an unsupported 6-cation-layer slab model of the rutile (P42/mnm) GeO2 (101) surface (p(2×1), both faces with 1 O replaced by 2 F apiece, per 46 Å² cell) was studied in r²SCAN+rVV10 (remark: not checked against measurements), where its specific surface energy (mean of both faces, relative to the crystal and free HF and H2O at 0 K) equals 1.44 J m-2, its energy relative to bulk rutile (P42/mnm) and free HF and H2O at 0 K equals 346.5 meV per cation, its total-energy change per oxygen atom of the bare film replaced by 2 F, with uptake of HF and release of H2O (exothermic if negative) equals -1.811 eV, its abs(E_vac(top face) − E_vac(bottom face)) equals 0.00 eV and its shift in bulk-based ionization potential from the bare-slab value (averaged over both surfaces) equals 1.53 eV.
An O atom (of a hydroxyl; neighbours Ga at 1.89 Å (which has 4 O), Zn at 2.07 Å (4 O); H at 0.968 Å; 0.97 Å from the defect) at interstitial H (charge -1; as a hydroxyl; nearest metals Ga at 2.4 Å, Zn at 2.6 Å, Zn at 2.7 Å, Zn at 3.1 Å and Ga at 3.2 Å) in a-GaZnO (Ga:Zn = 2:1) was studied in r²SCAN ΔSCF (remark: a learned potential made the glass; metals trap two of the electrons; without the cell's charged background, about 0.2 eV higher per unit of positive charge), where its O 1s chemical shift in binding energy, referenced to the average of all O sites in the defect-free film equals 1.33 eV.
An interstitial Mo atom (Mo(i)) in GaN (charge +1, spin 1/2, about C3v symmetry, nucleus: Ga with 4 N at 1.92 to 1.95 Å, 4.13 Å from the atom with the most spin, mean of 3 alike) was studied in hybrid DFT (HSE06) (remark: the isotropic part lacks core polarization), where its isotropic hyperfine parameter a(⁶⁹Ga) equals -6.89 MHz and its dipolar hyperfine coupling T(⁶⁹Ga) (A∥ = A_iso + 2T) equals 0.85 MHz.
Within rev-vdW-DF2//r²SCAN+rVV10, the ligand transfer F* + SiCl4 → Cl* + SiFCl3, which hands Cl to a top Ga atom (originally bonded to 3 F and 2 O) on β-Ga2O3(010) slab with a fluorinated surface holding 11.6 F per nm² (surface unit cell of 1.37 nm²) (remark: not checked against measurements; the ligand ends on another atom; the surface is metastable, as it has a lower form) is found to have a ΔE_reaction, most strongly bound state found to noninteracting products of 0.52 eV.